- HfZrCr$_2$C$_2$N$_2$ in P3m1, #156, 1/1 SL: HSE03 (remark: not the ground state) net magnetization 0.68 μ_B/atom
- Al2AsP in P4/mmm, 1 + 1 superlattice: PBE calculated density 3.799 g/cm3, mean NN distance 2.588 Å, unit-cell parameter a 3.674 Å, lattice constant c 5.177 Å, average bond length from P to its 6 closest atoms 2.595 Å, average bond length from As to its 6 closest atoms 2.595 Å